Calculated properties

compound; case; functional; d(Ti–O) for the bond to the leaving group [angstrom]; imaginary-mode frequency νi (magnitude) [cm-1]
second transition state in the aqueous cleavage of the Ti-O bond of Ti(OH)3-OTi(OH)3 (a cluster model of TiO2) by two HF; "3 further explicit waters, etchant at 1 mol/L, its parts already together, a path on which the metal first binds the new group; at this point: 2 H transfers"; B3LYP-D4/C-PCM; 1.843; 126